formula & system & theory & remark & result \\
\hline
clean Ir(111) & N atom (in NH; bonded to H, and to 3 Ir of the surface) of the adsorbed product of the step NH2* → NH* + H* (earlier: NH2 is adsorbed alone), surface concentration Γ = 0.98 nm⁻² & r2SCAN ΔSCF on r2SCAN+rVV10 geometries & the product may have lower forms & N 1s binding energy (referenced to the Fermi level, calibrated to one measured line) 398.13 eV \\
fluorine-passivated Si(100)-2×1 surface with a single F on every dimer atom & N atom (bonded to 2 C and Zr; one of 3 alike) of intact adsorbed Zr(NMe2)4, surface concentration Γ = 0.85 nm⁻² & r2SCAN ΔSCF on r2SCAN+rVV10 geometries & its lab check passed, but had no case like this; at best metastable, as a reacted form is lower & BE(N 1s) relative to E$_{vac}$ of the surface prior to adsorption (single-line experimental calibration) 403.62 eV \\
β-Si3N4(0001) with 6.0 NH2 and 6.0 NH per nm² & surface N atom (bonded to 2 H and Si, and to Co of the adsorbate; donating an H bond to N; level with the adsorbate-free surface's top heavy atom) beside the adsorbed product of the step Co(CO)3(NO) → Co(CO)2(NO)* + CO, coverage 0.67 per nm² & HSE06 ΔSCF on r2SCAN+rVV10 geometries & its lab check passed, but had no case like this; the product may have lower forms & BE(N 1s) relative to E$_{vac}$ of the surface prior to adsorption (single-line experimental calibration) 402.57 eV; nitrogen 1s core-electron binding energy shift (ΔCEBE) from the same level in the substrate 2.13 eV \\
TiN(111) slab capped by a complete layer of NH in place of the next N plane & surface N atom (bonded to 2 H and 3 Ti; donating an H bond to Br; 0.2 Å above the adsorbate-free surface's top heavy atom) beside reacted HBr (split into Br (with no bond to the surface) and H (on N)), surface concentration Γ = 1.08 nm⁻² & r2SCAN ΔSCF on r2SCAN+rVV10 geometries & its lab check passed, but had no case like this; an idealized termination; other products may be lower & N 1s binding energy (referenced to the Fermi level, calibrated to one measured line) 397.78 eV; nitrogen 1s core-electron binding energy shift (ΔCEBE) from the same level in the substrate 0.56 eV; initial-state contribution to the substrate-referenced nitrogen 1s binding-energy shift -0.49 eV; final-state contribution to the N 1s core-level shift relative to the substrate peak 1.05 eV \\